Computed values

## Lu₂Ru₂GeSi [Pmn2₁]
PW91 results
density of states within about 0.4 eV of the Fermi level: 0.662 states/eV per atom

## W2SnMoSe4Te4 [Cm], +2% biaxial strain in the (100) plane
r2SCAN+rVV10 results
density of states within about 0.4 eV of the Fermi level: 0.235 states/eV per atom

## RbLuAg8Sb4 [C2/m]
PBEsol results
density of states within about 0.4 eV of the Fermi level: 0.223 states/eV per atom

## TiNb₇N₈ [P2/m]
PBE results
density of states within about 0.4 eV of the Fermi level: 0.414 states/eV per atom

## MoReTe₄ [C2/m], uniaxial strain ε = -1.2% along [010]
optB88-vdW results
density of states within about 0.4 eV of the Fermi level: 0.379 states/eV per atom

## CdCo₂O₃ [Cm]
r²SCAN results
density of states within about 0.4 eV of the Fermi level: 0.101 states/eV per atom
spin polarisation near the Fermi level: -75.15 %
largest spin moment on one atom: 2.646 μB

## InNa₃O₂ [Pmmm]
r2SCAN+D4 results
density of states within about 0.4 eV of the Fermi level: 0.224 states/eV per atom

## sigma-Ta₂Al, under 7.5 GPa
revTPSS results
density of states within about 0.4 eV of the Fermi level: 0.606 states/eV per atom

## W₃O₈ [Cmmm], (001) biaxial strain, ε∥ = +1.5%, ε⊥ = 0
PBE results
remark: doubtful
density of states within about 0.4 eV of the Fermi level: 0.338 states/eV per atom

## W₂MoN₃ [P3m1], biaxially strained by -2% in the (0001) plane
PBE results
density of states within about 0.4 eV of the Fermi level: 0.665 states/eV per atom
mean in-plane stress, positive in tension: -9.038 GPa

## Fe₃CoPt₃Ni₅ [Pmmm]
r²SCAN results
density of states within about 0.4 eV of the Fermi level: 0.538 states/eV per atom
spin polarisation near the Fermi level: -45.28 %
largest spin moment on one atom: 3.311 μB

## Ge₃Si₂C₇ [Cm], biaxially strained by +1.2% in the (100) plane
GFN1-xTB (tight binding) results
density of states within about 0.4 eV of the Fermi level: 0.197 states/eV per atom

## CoAuSe4 [P21/c], +2% biaxial strain in the (001) plane
PBE results
density of states within about 0.4 eV of the Fermi level: 0.543 states/eV per atom
energy relative to the unstrained cell: 5.869 meV/atom
mean in-plane stress, positive in tension: 2.362 GPa

## WTa3O8 [Cm], at 6 GPa
LDA results
density of states within about 0.4 eV of the Fermi level: 0.238 states/eV per atom

## TaW₂CuAl₇ [Cm]
r2SCAN+rVV10 results
remark: doubtful: the average over energy may be far from the value at the Fermi level itself, and can even change the other way
density of states within about 0.4 eV of the Fermi level: 0.353 states/eV per atom

## FeRu [Pm3̄m], biaxially strained by +1% in the (001) plane
PBE results
density of states within about 0.4 eV of the Fermi level: 0.944 states/eV per atom
largest spin moment on one atom: 2.500 μB

## Ag₃In [Cm]
LDA results
density of states within about 0.4 eV of the Fermi level: 0.288 states/eV per atom

## Sr₂FeOsO₆ [I4/mmm]
PBE results
remark: doubtful: the run may have ended in a false, metastable or unconverged electronic or spin state
density of states within about 0.4 eV of the Fermi level: 0.773 states/eV per atom
spin polarisation near the Fermi level: 34.31 %
largest spin moment on one atom: 1.172 μB

## Ti₂SnMoS₈ [C2/m], +1.8% shear, axes [010] and [100]
PBE+SOC results
density of states within about 0.4 eV of the Fermi level: 0.407 states/eV per atom

## Ta₂Si₂CGe₃ [Cmm2]
r2SCAN+rVV10 results
density of states within about 0.4 eV of the Fermi level: 0.425 states/eV per atom

## WMo₇Ir₅Pt₃ [Pm], under uniaxial strain of +2% in the [001] direction, other dimensions fixed
r2SCAN+rVV10 results
density of states within about 0.4 eV of the Fermi level: 0.577 states/eV per atom
energy relative to the unstrained cell: 9.958 meV/atom
uniaxial stress, positive in tension: 10.60 GPa

## MgCr6Al2GaAs3 [P-6m2], -1% biaxial strain in the (0001) plane
LDA results
density of states within about 0.4 eV of the Fermi level: 0.716 states/eV per atom

## VNbC₂ [Fd3̄m]
PBEsol results
density of states within about 0.4 eV of the Fermi level: 0.436 states/eV per atom
energy relative to the R-3m order: 0.549 meV/atom

## WTi₂VS₈ [Cmm2]
TPSS results
density of states within about 0.4 eV of the Fermi level: 0.623 states/eV per atom